Computed values

With ωB97M-V/SMD//B3LYP-D4, we obtain for the transition state in the aqueous oxidation of the Ge-H bond of GeH(SiH3)2-H (a cluster model of SiGe) by H2O2 with NH3 (3 further explicit waters, etchant at 1 mol/L, its parts already together, one-step oxidation; at this point: Ge-O forms, H-O forms, Ge-H breaks, O-O breaks and H transfer) (remark: probably too high, as this functional overestimates saddles with a long O-O bond) a Wiberg index of the scissile Ge–H bond to the leaving group of 0.65, an intrinsic atomic orbital (IAO) charge on the Ge center of 0.07 e, a net atomic charge of the leaving H from IAO population analysis of 0.07 e and a Wiberg bond index (WBI) for the incipient Ge–O bond of 0.17.